Task: estimate the PBEsol ΔSCF on r2SCAN+rVV10 geometries result for a surface Zr atom (bonded to 6 O, and to N of the adsorbate; 1.5 Å below the adsorbate-free surface's top heavy atom) beside reacted Hf(NEtMe)4 (turned into C12H33HfN4 (with H from the slab, on O and Zr)) on hydroxylated (-111) face of monoclinic-phase ZrO2 bearing 4.5 bridging OH groups per square nanometer (surface coverage 0.75 nm⁻²) (remark: its lab check passed, but had no case like this; its calibration, in a metal, may not carry over; other products may be lower; less sure for a transition metal in a compound).
Answer: E_B(Zr 3d5/2) (adsorbate-free surface E_vac = 0, calibrated to one experimental line) 185.88 eV